HfPtSi₂(0 1 0) surface (Pmn2₁, #31) (17.1 Å thick film) was studied in r2SCAN+rVV10 (remark: doubtful), where its density of states N(E) averaged over approximately EF ± 0.2 eV equals 0.329 states/eV per atom.